Calculated properties

Task: estimate the PBE+D3 result for Al2AsP (space group R3m).
Answer: wavenumber of the lowest-lying optical phonon at the Brillouin zone centre (negative if imaginary) 87.97 cm⁻¹

Task: estimate the PET-OMAD-S (machine-learned potential) result for Ag$_{3}$Sn (space group Pm$\bar{3}$m).
Answer: speed of sound (longitudinal, polycrystalline) 3.719 km/s, shear sound speed (polycrystalline) 1.508 km/s and Debye temperature from elastic constants 193.4 K